RPBE run on In2GaAs2Sb [P3m1, No. 156], neutral Sb vacancy, 24-atom host supercell finished: electronic density of states near the Fermi level (within about 0.4 eV) = 0.159 states/eV per atom
DFT-PBEsol run on RuAl2B6 [R-3m] finished: electronic density of states near the Fermi level (within about 0.4 eV) = 0.405 states/eV per atom
DFT-PBEsol run on HfTiN [Cmmm, No. 65], substitutional Pb on the Hf site, 12.5% Pb doping finished: electronic density of states near the Fermi level (within about 0.4 eV) = 0.524 states/eV per atom
DFT-PBE run on HgLiTe [Pnma] finished: electronic density of states near the Fermi level (within about 0.4 eV) = 0.322 states/eV per atom
DFT-PBE run on Pt5CdAs [P4/mmm] (remark: doubtful: the average over energy may be far from the value at the Fermi level itself, and can even change the other way) finished: electronic density of states near the Fermi level (within about 0.4 eV) = 0.432 states/eV per atom
DFT-PBEsol run on Hf3W3C5 [Cm, No. 8] finished: electronic density of states near the Fermi level (within about 0.4 eV) = 0.353 states/eV per atom
DFT-r2SCAN run on Au2Bi [Fd-3m, No. 227] (remark: doubtful) finished: electronic density of states near the Fermi level (within about 0.4 eV) = 0.212 states/eV per atom
DFT-r2SCAN run on ZrNi5 [F-43m, No. 216], neutral Zr vacancy, 24-atom host supercell (remark: doubtful) finished: electronic density of states near the Fermi level (within about 0.4 eV) = 1.270 states/eV per atom